DFT results

Within r2SCAN+rVV10, Y4GaPTe2 (P2/m) is found to have an average Y Bader charge of 1.71 e, an average Ga Bader charge of -2.03 e, an average P Bader charge of -1.99 e and an average Te Bader charge of -1.41 e. C16H14O5 (P-1) was studied in r2SCAN+rVV10, where its average C Bader charge equals 0.28 e, its average H Bader charge equals 0.11 e and its average O Bader charge equals -1.18 e. (NH4)2CdNi(SCN)6 (P21/c) was studied in r2SCAN+rVV10, where its average Cd Bader charge equals 1.02 e, its average Ni Bader charge equals 1.42 e, its average C Bader charge equals 0.58 e, its average N Bader charge equals -1.31 e, its average H Bader charge equals 0.49 e and its average S Bader charge equals 0.12 e. Within r2SCAN, CoPdAs4 (P2/m) is found to have an average Co Bader charge of 0.14 e, an average Pd Bader charge of -0.13 e and an average As Bader charge of 0.00 e.